Calculated properties

When a hydrogen–arsenic defect pair (Hᵢ–As_Ga) in zinc-blende gallium monoarsenide (charge 0, spin 1/2, about C3v symmetry, nucleus: As with 1 H at 1.56 Å and 3 As at 2.52 Å, part of the defect, 2.52 Å from the atom with the most spin) is calculated with HSE (remark: this charge is never the stable one; the isotropic part lacks core polarization; in a test radical the isotropic part was over 25% off the all-electron value), the ⁷⁵As isotropic hyperfine coupling constant a_iso is 2616 MHz and the ⁷⁵As anisotropic HFCC (A∥ − A_iso)/2 is 31.2 MHz.